First-principles data

DFT-r2SCAN predicts that In₂YN₃ (space group P3̄m1) (remark: doubtful) has a hole eff. mass (directional harmonic avg.) of 0.642 m₀. DFT-PBE gives ZnMgO₂ (space group P3m1) (+1.6% uniaxial strain along [0001]) a hole eff. mass (directional harmonic avg.) of 0.970 m₀, an elastic strain energy of 1.128 meV per atom and a uniaxial normal stress (compression negative) of 2.030 GPa.